crystal	case	method	remark	quadrupole coupling C_Q of ¹¹⁵In [MHz]
amorphous InGaZnO4 (cooled at 270 K/ps)	In atom (bonded to 6 O; 3.42 Å from the defect) at interstitial H (charge -1; as a hydroxyl; nearest metals In at 2.6 Å, In at 2.7 Å, Ga at 2.8 Å, In at 2.8 Å and In at 3.0 Å)	HSE06 on r2SCAN geometries	such values missed their lab check, which had only other elements; a learned potential made the glass; metals trap two of the electrons, and in HSE06 such forms are almost never as stable as charge +1; includes a lasting rearrangement of the glass	-323